We ran PBEsol on Zn substituting for Mn in MnFeCoNi5 (P4/mmm) (1 in 4) and found that its lattice constant a is 3.487 Å, its lattice constant c is 7.039 Å, its mean distance from the doped site to its 12 nearest neighbours is 2.495 Å and its change in volume per atom is -0.036 %.

We ran PET-OMat-S (machine-learned potential) on a neutral selenium vacancy defect (v_Se) (next to 3 Mo) in WMo2S4Se2 (P3m1) (36-atom cell, from the pure elements) (remark: doubtful: it includes the strain energy of another functional's geometry) and found that its defect formation energy is 2.51 eV.

We ran r2SCAN on a 2D form of MoW2S6 and found that its electron affinity is 4.22 eV.

When Si2GeO6 (C2) is calculated with SCAN (remark: doubtful: it includes the strain energy of another functional's geometry), the energy of mixing from SiO2 and GeO2 in the P3221 structure is 9.818 meV/atom.